Simulation summary

a-InZnO (In:Zn = 5:1), 9 non-hydroxyl O atoms (those within 4 Å of the defect) at interstitial H (charge -1; as a hydroxyl; nearest metals In at 2.4 Å, Zn at 2.5 Å, In at 2.7 Å, In at 2.9 Å and In at 2.9 Å) by r²SCAN (remark: not checked against measurements; a learned potential made the glass; it may ionize in a larger cell; metals trap two of the electrons, and in HSE06 such forms are almost never as stable as charge +1; without the cell's charged background, about 0.2 eV higher per unit of positive charge) -> mean initial-state O 1s binding-energy shift (relative to the same atoms without the defect) -0.07 eV
the gas-phase dissociative electron attachment e⁻ + Mo(CO)(PH3) → Mo(PH3)⁻ (as loosely held pieces) + CO by PBE0-D3(BJ)//ωB97X-D3(BJ) (remark: not checked against measurements; a ground state's spin is unsure; the neutral has a lower form) -> thermochemical threshold energy at 0 K 1.19 eV
the gas-phase abstraction Cu(P(CH3)3)(acac) + OH → Cu(P(CH2)(CH3)2)(acac) + H2O, acac: acetylacetonate by ωB97M-V//ωB97X-D3(BJ) (remark: this method missed its lab check on activation energies) -> activation enthalpy at 298 K (from separated reactants, doublet path) -63.0 kJ/mol
amorphous aluminum tin zinc oxide (Al:Sn:Zn = 1:2:4 in atomic ratio) with interstitial hydrogen, site-averaged by HSE06 + transition-state theory with r2SCAN prefactors (remark: a learned potential made the glass; not checked against measurements; a larger cell would probably lower r2SCAN's barrier at some sites) -> log10 of the lowest-barrier hop's rate per second (charge -1, from H on metal to a hydroxyl, at 100 °C) 1.6, log10 of the lowest-barrier hop's rate per second (charge -1, from H on metal to a hydroxyl, at 250 °C) 4.8, log10 of the lowest-barrier hop's rate per second (charge -1, from H on metal to a hydroxyl, at 400 °C) 6.7
Si(111) covered by 1 ML Cl (one per top Si atom), etch step Cl(g) → Cl (on the site's own Si), with the surface's Si-Si and Si-Si (the named bond) parted, and Si-Cl formed (the first reaction of Cl• near the Si-Si back bond of (*Si)2SiCl2; once the site has reacted with 1 Cl2), periodic surface cell, 1.15 nm² in area by r2SCAN+rVV10 (remark: this method missed its lab check on barriers; an adsorbed atom starts beneath the surface; another bond may react more easily; includes the strain of a crowded layer; semilocal DFT tends to lower or remove radicals' barriers) -> activation barrier (from the adsorbed state) 0.28 eV
wet-etch step in which aqueous H3O⁺ breaks the Si-Br bond of Si(SiH3)3-Br (a model cluster for silicon previously etched with a halogen) by acid hydrolysis, etchant at 1 mol/L, no additional explicit waters, direct adduct-free path by r2SCAN-D4/SMD//B3LYP-D4 (remark: this method missed its lab check; the change with temperature is unreliable; with so few waters the barrier may be far off) -> log10 of the Eyring rate per bond in s⁻¹ (80 °C, 1 mol/L of etchant) -17.1, log10 of the Eyring rate per bond in s⁻¹ (160 °C, 1 mol/L of etchant) -12.8
amorphous In-Zn oxide (In:Zn = 1:2), O atom (bonded to 2 In and 2 Zn at 1.97 to 2.20 Å), defect-free, quenched sample 3 by LAK on r2SCAN geometries (remark: such values missed their lab check; a learned potential made the glass) -> quadrupole coupling C_Q of ¹⁷O 1.65 MHz
Nb(N(CH3)2)5 + H → Nb(CH3NCH2)(N(CH3)2)4 + H2 in the gas phase by ωB97X-D3(BJ) -> reaction entropy at 298 K and 1 bar 48.7 J/(mol K), zero-point contribution to the reaction enthalpy -9.7 kJ/mol
ZnO, nitrogen–indium defect pair (N(O)–In(Zn)), most stable configuration of each charge state by HSE (remark: its two charges lie on unlike sites or axes; not checked against measurements) -> transition level above the valence band top at a hydrostatic volume change of -1.5% (+1/0) 0.581 eV, transition level above the valence band top at a hydrostatic volume change of +1.5% (+1/0) 0.639 eV, transition level above the valence band top at +2% biaxial strain in the (001) plane (+1/0) 0.769 eV, transition level above the valence band top at -1% strain under uniaxial stress along [100] in the most favourable orientation (+1/0) 0.573 eV, transition level above the valence band top at +1% strain under uniaxial stress along [100] in the most favourable orientation (+1/0) 0.619 eV
α-cristobalite SiO2(101) with 4.9 single silanols per nm², band of the O-H stretch of OH bonded to Hf (the 3rd highest in wavenumber of 3 such; one mode per cell) at the reacting site after the step O-Hf(C5H5)(OH)2* + H2O → O-Hf(OH)3* + CpH (earlier: HfCp(NMe2)3 binds at O-H and loses NMe2 as HNMe2, then H2O replaces the grafted group's NMe2 with OH, releasing HNMe2 (twice)), 1.6 nm² cell by rev-vdW-DF2 (remark: such values missed their lab check in r2SCAN+rVV10; the product may have lower forms) -> harmonic wavenumber 3695 cm-1
a-InGaO (In:Ga = 3:1), In atom (bonded to 6 O; 3.31 Å from the defect) at interstitial H (charge -1; as a hydroxyl; nearest metals In at 2.5 Å, In at 2.5 Å, In at 2.8 Å, In at 3.0 Å and In at 3.3 Å) by r²SCAN (remark: not checked against measurements; a learned potential made the glass; it may ionize in a larger cell; metals trap two of the electrons, and in HSE06 such forms are almost never as stable as charge +1; includes a lasting rearrangement of the glass; without the cell's charged background, about 0.2 eV higher per unit of positive charge; with the core hole its sign may differ) -> initial-state In 1s binding-energy shift (relative to its element's mean in the defect-free film) 0.08 eV, initial-state In 1s binding-energy shift (relative to the same atom without the defect) 0.00 eV
gaseous AlMe2(AsH3), name: (arsine)dimethylaluminium by binary-encounter-Bethe (BEB) theory on G0W0 levels//ωB97X-D3(BJ) (remark: not checked against measurements) -> electron energy at the peak of the ionization cross section 59 eV
GaSb (F-43m), O substituting for Sb at the (110) antiphase boundary, charge state +1, relative to its bulk site by PBEsol on rescaled r2SCAN geometries (VASP) (remark: not checked against measurements; the charge may not stay on the guest; may be too low, as whole planes slid) -> site energy (1.2 Å from the fault's middle, beside 3 Ga and 1 Sb) -0.034 eV, site energy (3.2 Å from the fault's middle, beside 4 Ga) -0.064 eV
HN(CH3)2* → N(CH3)2* + H* on D0₂₃-ZrAl3(110), Al-terminated by rev-vdW-DF2 -> N-H distance in the transition state (breaking bond) 1.61 Å, magnitude of the transition state's imaginary frequency (rigid slab) 783 cm-1, net Bader charge on the adsorbate in the transition state -1.05 e, zero-point correction to the forward barrier -0.27 eV
(Mg, V)-codoped w-AlN with Mg on 8.33% and V on 4.17% of cation sites, zero pressure, single Al42Mg4V2N48 SQS realization, uniform (no nucleation or domain walls) switching through the layered hexagonal structure by GGA-PBEsol (remark: the same calculation in r2SCAN+rVV10 missed its lab check; real films switch at far lower fields) -> intrinsic coercive field from the path's steepest slope (forward) 21.9 MV/cm, intrinsic coercive field from the path's steepest slope (backward) 22.0 MV/cm
CH3CH(CH3)OH* → CH3CH(CH2)OH* + H* on Ru(0001) with 1.3 hfac ligands per nm² preadsorbed, 1.59 nm² cell, hfac: hexafluoroacetylacetonate by optB88-vdW//rev-vdW-DF2 (remark: the same calculation in rev-vdW-DF2 missed its lab check on clean surfaces' barriers; the clean surface's cell may differ in width) -> energy of the transition state less that on the clean surface, both relative to the gas -0.61 eV
W (Im-3m), step along [010] on the (100) surface, unreconstructed, one layer high, from the vicinal (501) surface with terraces 7.9 Å wide by GGA-PBEsol (remark: the same calculation in r2SCAN+rVV10 missed its lab check; the unreconstructed terrace may be unstable against steps) -> step formation energy per period -68 meV, step formation energy per length -21.6 meV/Å
AgCl(100) slab, reaction Ag* + DME(g) → Ag(DME)* (DME = 1,2-dimethoxyethane) at a top Ag atom (originally bonded to 4 Cl), periodic surface cell, 1.81 nm² in area by HSE06-D3(BJ)//r2SCAN+rVV10 (remark: not checked against measurements; the whole slab distorted, so it may not be the real surface) -> reaction energy of the ligand's uptake -0.75 eV
solid Cr(C10H16Si)(CO)3 (C10H16Si has SMILES Cc1ccc([Si](C)(C)C)cc1), molecular crystal, space group P21/c, Z = 4 in the primitive cell by rev-vdW-DF2 (remark: this method missed its lab check on differences between like compounds; this functional's sublimation energies depend on the pseudopotentials) -> static sublimation energy (no vibrations) 120.3 kJ/mol, sublimation enthalpy at 298 K (estimated as the static energy minus 2RT) 115.3 kJ/mol, energy to separate the crystal into unrelaxed molecules 123.7 kJ/mol, energy change of a free molecule on relaxing from its shape in the crystal -3.5 kJ/mol
clean Mo(110), band of the in-plane vibration of H bonded to three Mo (mixed with the up-and-down vibration of H bonded to three Mo; the 3rd highest in wavenumber of 3 such; 2 modes per cell) at the reacting site before the step SiH2* → SiH* + H* (earlier: SiH4 dissociates at its bond to H, then the fragment gives H to the face), computational cell 1.1 nm² in area by GGA-PBEsol (remark: not checked against measurements) -> infrared intensity (per cell, field normal to the surface) 0.2 km/mol
OH-terminated amorphous HfO2 (6.7 OH nm⁻²), C atom (in C7H12HfNO; bonded to H, 2 C and Hf; one of 5 alike) of the adsorbed product of the step O-Hf(C5H5)(NMe2)2* + H2O → O-Hf(C5H5)(NMe2)(OH)* + HNMe2 (earlier: HfCp(NMe2)3 binds at O-H and loses NMe2 as HNMe2), coverage = 0.84/nm2 by HSE06 ΔSCF on r2SCAN+rVV10 geometries (remark: its lab check passed, but had no case like this; one small patch, and a learned potential made the glass; the product may have lower forms) -> core-level C 1s binding energy (from the vacuum level of the adsorbate-free surface, calibrated to one measured line) 289.40 eV
hydroxylated alpha-Al2O3 (1-102) carrying 4.1 × 10¹⁴ terminal and 4.1 × 10¹⁴ bridging OH per cm², band of the O-H stretch of weakly hydrogen-bonded OH bonded to Al (one mode per cell) at the reacting site after the step O-H* + HfCl4 → O-HfCl3* + HCl, computational cell 1.2 nm² in area by GGA-PBEsol (remark: the product may have lower forms) -> mean length of the stretching bonds 0.972 Å
monoclinic ZrO2(-111) hydroxylated to 4.5 bridged OH groups/nm², N atom (bonded to N and C) of intact adsorbed benzotriazole, coverage = 0.75/nm2 by r2SCAN ΔSCF on r2SCAN+rVV10 geometries (remark: not checked against measurements; at best metastable, as a reacted form is lower; a bond of the surface opens) -> core-level N 1s binding-energy shift (relative to N bonded to N and C in gaseous benzotriazole) -0.76 eV, initial-state part of the N 1s shift (relative to N bonded to N and C in gaseous benzotriazole) 0.51 eV, final-state (screening) part of the N 1s shift (relative to N bonded to N and C in gaseous benzotriazole) -1.27 eV
a Ge vacancy near the interface of SiO2 on Si0.75Ge0.25(110) strained to Si, 4.8 Å into the Si0.75Ge0.25 from interface 1, at a site bonded to 1 Ge + 3 Si by HSE (remark: one site in one model; shallow levels aren't counted; a nearby site is lower; a lower state of another sort isn't counted; the carrier is trapped on other atoms nearby) -> stable charge with the Fermi level at the VBM of Si0.75Ge0.25 0.00 e, stable charge with the Fermi level at the CBM of Si0.75Ge0.25 -2 e